Computed values

When NiBi2 [C2/m, monoclinic] is calculated with r²SCAN, the 46 component of the elastic stiffness tensor in Voigt notation is -5.4 GPa.